Calculated properties

formula, symmetry, functional, E_f [eV per atom]
cubic RhFeCoSi, F-43m, MACE-MPA-0 (machine-learned potential), -0.37